{"formula": "Pt2AgAuGa4", "sg": "Pm", "case": "biaxially strained by -1% in the (010) plane", "xc": "HSE", "calculated bandgap [eV]": 0.0}
{"formula": "Hg2Li2SrP2", "sg": "R-3m", "xc": "MACE-MPA-0 (machine-learned potential)", "mean atomic volume [Å³/atom]": 22}
{"formula": "YMnCoGe2", "sg": "I-4m2", "xc": "MGGAC", "calculated bandgap [eV]": 0.0}
{"formula": "MnCr6Al6", "sg": "Immm", "xc": "SCAN", "remark": "doubtful", "total magnetic moment per atom [μ_B/atom]": 0.3}
{"formula": "YAlCl6", "sg": "C2", "xc": "HSE06+D3", "minimum distance from Cl to its nearest neighbors [Å]": 2.323, "longest Cl–neighbour distance in the first coordination sphere [Å]": 2.640}
{"formula": "In2Ga2STe5", "sg": "Cm", "case": "biaxially strained by +4.5% in the (100) plane", "xc": "DFT-LDA", "electronic density of states near the Fermi level (within about 0.2 eV) [states/eV per atom]": 0.119}
{"formula": "BiPOS2", "sg": "P4/nmm", "xc": "BEEF-vdW", "remark": "doubtful: the gap is so narrow that the bands may be inverted", "conduction-band effective mass [m0]": 0.08}
{"formula": "Co3Pt2Pd2Ni", "sg": "P-4m2", "xc": "revTPSS", "electronic density of states near the Fermi level (within about 0.2 eV) [states/eV per atom]": 1.106, "spin polarization ratio near the Fermi energy [%]": -65.18, "largest atomic spin magnetic moment [μB]": 1.991}
{"formula": "BaGaO3", "sg": "Pm-3m", "xc": "GGA-PBEsol", "electronic density of states near the Fermi level (within about 0.2 eV) [states/eV per atom]": 1.119, "G_VRH [GPa]": 47.85, "Hill Young's modulus EH [GPa]": 128.9, "elastic constant C11 [GPa]": 218.4, "elastic constant C12 [GPa]": 100.5, "elastic constant C44 [GPa]": 41.60}
{"formula": "TmCsTe2", "sg": "R-3m", "case": "at the lattice parameters of TmTlTe2", "xc": "HSE", "largest atomic spin magnetic moment [μB]": 1.983}
{"formula": "Ag7Cu2", "sg": "I4/mmm", "xc": "GGA-PBEsol", "electronic density of states near the Fermi level (within about 0.2 eV) [states/eV per atom]": 0.265}
{"formula": "CuAuBi2Te6", "sg": "Cm", "case": "uniaxial [001] strain of +0.8%", "xc": "CHGNet 0.3.0 (machine-learned potential)", "remark": "doubtful: it relaxed to a cell whose proportions differ from the given one's by over 8%", "strain energy [meV per atom]": 0.070, "uniaxial stress σ (positive in tension) [GPa]": 0.077}
{"formula": "Ta4SnC2As", "sg": "P-6m2", "case": "biaxially strained by +2.4% in the (0001) plane", "xc": "DFT-LDA", "electronic density of states near the Fermi level (within about 0.2 eV) [states/eV per atom]": 0.337, "strain energy [meV per atom]": 12.53, "mean in-plane normal stress in the tension-positive convention [GPa]": 6.203}
{"formula": "Pd8Ag3", "sg": "C2/m", "xc": "v2-sregTM", "electronic density of states near the Fermi level (within about 0.4 eV) [states/eV per atom]": 1.238}
{"formula": "BaCaTi2O6", "sg": "Pmm2", "case": "biaxially strained by -1.2% in the (100) plane", "xc": "HSE", "calculated minimum direct energy gap [eV]": 3.756}
{"formula": "zinc blende BeSe", "sg": "F-43m", "case": "-3% biaxial strain parallel to (111), zero out-of-plane strain", "xc": "TASK", "harmonic mean of the directional hole effective masses [m0]": 0.365}
{"formula": "Ni2O3", "sg": "Cmcm", "xc": "r²SCAN", "mean atomic volume [Å³/atom]": 9}
{"formula": "Fr2CuF5", "sg": "P4/mmm", "xc": "mBEEF", "formation energy per atom [eV atom⁻¹]": -2.4}
{"formula": "Y2FeC2", "sg": "C2/m", "case": "+3% biaxial strain parallel to (001), zero out-of-plane strain", "xc": "GGA-PBEsol", "total magnetic moment per atom [μ_B/atom]": 0.1}
{"formula": "AgHBr2", "sg": "I4/mcm", "xc": "HSE", "mean atomic volume [Å³/atom]": 21}
{"formula": "InGa2NAsP", "sg": "Pm", "case": "Pm atomic arrangement with 56% mixed pairs", "xc": "r²SCAN", "formation energy per atom [eV atom⁻¹]": -0.3}
{"formula": "Mn3AuN", "sg": "P-4m2", "case": "biaxially strained by -3% in the (110) plane", "xc": "r²SCAN", "unit cell dimension a [Å]": 4.067, "c-axis length [Å]": 3.846, "mass density [g/cc]": 9.823, "mean nearest-neighbour distance [Å]": 2.134, "minimum distance from Au to its nearest neighbors [Å]": 2.757, "longest Au–neighbour distance in the first coordination sphere [Å]": 2.955}
{"formula": "Pb5Ge3O8", "sg": "I4mm", "xc": "r²SCAN", "mean atomic volume [Å³/atom]": 18}
{"formula": "Au2CdSiSe4", "sg": "Pmn21", "xc": "r²SCAN", "median photon energy hν for optical transitions [eV]": 4.693}